[HSE06 hybrid DFT] WSiP3 in P-3m1: calculated band gap = 0.93 eV
[r2SCAN meta-GGA] Ba3ScN3 in Pnma, #62: formation energy = -0.95 eV per atom
[r2SCAN, from the optical spectrum] Na2TlW2Mo2O12 in Pmma, #51: Drude plasma frequency = 4.64 eV
[DFT (PBEsol)] Al2B2O in R-3m, #166: volume = 9.4 Å³/atom
[r2SCAN meta-GGA] LiGe (001) in I41/amd, #141: E_vac − EF = 3.38 eV
[a model fitted to full electron-phonon transport (PBEsol, on bands fitted to HSE06's, with spin-orbit coupling)] Be5Te4S in Cc, #9: peak directionally averaged thermoelectric power factor for holes, predicted by a model fit to full matrix elements = 18 μW/(cm K²)
[HSE06 hybrid DFT] TaOCl2 in C2/m, #12: calculated minimum direct energy gap = 1.91 eV
[G0W0@r2SCAN] SiC in Pnnm, #58: calculated G0W0+SOC direct band gap = 4.12 eV, calculated difference between the direct and fundamental band gaps (G0W0+SOC) = 0.51 eV
[Boltzmann equation in the hybrid HSE06] CsTiWO4(AsO4) in P3, temperature: 300: orientation-averaged phonon thermal conductivity at 300 K calculated with the HSE06 hybrid functional = 0.83 W m-1 K-1, κL along the lowest-κ direction at 300 K (HSE06, BTE) = 0.41 W m-1 K-1, ratio of largest to smallest principal lattice thermal conductivity at 300 K from the phonon Boltzmann equation at the HSE06 level = 2.50, mean frequency-normalised phonon linewidth at 300 K from HSE06 Boltzmann transport = 7.51 %, κC/(κP + κC) at 300 K (phonon BTE, HSE06) = 38.32 %
[r2SCAN+rVV10] Ba2NdAlO5 in P21, #4: volume = 16.5 Å³/atom
[r2SCAN meta-GGA] brownmillerite Sr2Fe2O5 (011) in Ima2, #46 (remark: may be polar): specific surface energy = 1.26 J/m^2
[r2SCAN meta-GGA] AgCuSiTe3 in Cc, #9, temperature: 300: lattice contribution to the thermal conductivity at 300 K, maximized over direction (Boltzmann equation, r2SCAN functional) = 1.72 W m-1 K-1, direction-averaged phonon thermal conductivity of the isotopically pure crystal at 300 K from the Boltzmann transport equation with r2SCAN = 1.68 W m-1 K-1, r2SCAN BTE 4ph share of heat-carrying phonon scattering at T = 300 K = 18.2 %, phonon MFP at 50% of cumulative κL at 300 K from the Boltzmann transport equation with r2SCAN = 104.2 nm, κL along a at 300 K (BTE, r2SCAN) = 1.72 W m-1 K-1, b-axis lattice thermal conductivity at 300 K from the Boltzmann transport equation with r2SCAN = 1.57 W m-1 K-1
[r2SCAN meta-GGA] ZnGa2GeN4 in P-42m, #111, temperature: 300, grain: 20: lattice thermal conductivity along [001] at 300 K obtained by solving the BTE with r2SCAN force constants = 92.69 W m-1 K-1
[r2SCAN meta-GGA] KAg2SbS4 in I-42m: r2SCAN electronic dielectric constant = 5.89
[vdW-DF-cx] InTa2Nb6S24 in C2/m, #12: net spin moment = 0.00 μB/atom
[r2SCAN meta-GGA] CsPrMgCd2S5 in P3m1 (remark: 4f levels left out): calculated band gap = 2.48 eV
[r2SCAN+U] Cu2MgHfO4 in Pnnm: density = 6.53 g/cm3, ΔE vs. competing phases = 46 meV/atom
[r2SCAN+rVV10] Li4Ir3F in P63/mmc, #194: modulus of rigidity = 69 GPa, Young's modulus (Y) = 178 GPa
[r2SCAN meta-GGA] Hg2ReO5 (001) in P-1, #2: specific surface energy = 0.19 J/m^2
[r2SCAN+rVV10] In4SbTe3 in Pm-3m, #221: density = 6.86 g/cm3, ΔE vs. competing phases = 48 meV/atom, cohesive energy = 2.92 eV per atom, density of states at the Fermi level = 0.32 per eV per atom
[r2SCAN meta-GGA] B4C (10-1) in Cm, #8 (remark: may be polar): specific surface energy = 3.49 J/m^2
[r2SCAN meta-GGA] HfTiB4 in P6/mmm, #191: intrinsic resistivity at 300 K = 5.9 micro-ohm cm
[r2SCAN meta-GGA] cubic perovskite SrGeO3: formation energy = -2.44 eV per atom
[r2SCAN meta-GGA] Ti2Sn3O10 (110) in Cmm2, #35: specific surface energy = 1.23 J/m^2